DFT results

V-Mo-Al compound V₃Mo₃Al₂ in R32 by r2SCAN -> elastic constant C11 322 GPa, elastic constant C12 132 GPa, elastic constant C13 146 GPa, elastic constant C33 325 GPa, elastic constant C44 101 GPa, elastic constant C14 20.7 GPa
La-Cu-Al compound La₈CuAl₂ in C2/m by r2SCAN -> elastic constant C46 2.1 GPa